With r2SCAN meta-GGA, we obtain for monoclinic Gd4O7BCl (space group P2_1/c) a density of 6.88 g/cm³, an energy relative to competing phases of -19 meV per atom and an energy of cohesion of 6.85 eV per atom.
With r2SCAN meta-GGA, we obtain for cubic MnTa (space group Pm-3m) a formation energy from the elements of -0.1 eV per atom.
With r2SCAN+rVV10, we obtain for hexagonal Ti2Ge (space group P6_3/mmc) a mean specific surface energy of the Wulff polyhedron of 2.01 J/m², an area fraction of the dominant facet family in the Wulff shape of 46 %, a Wulff shape flatness of 1.041, an elongation ratio of the Wulff shape of 1, a sphericity (Wulff construction) of 0.94 and an E_f of a 5 nm nanoparticle of -0.384 eV per atom.
With r2SCAN+rVV10, we obtain for monoclinic Ag3PdLi (space group C2/c) a formation energy from the elements of -0.1 eV per atom.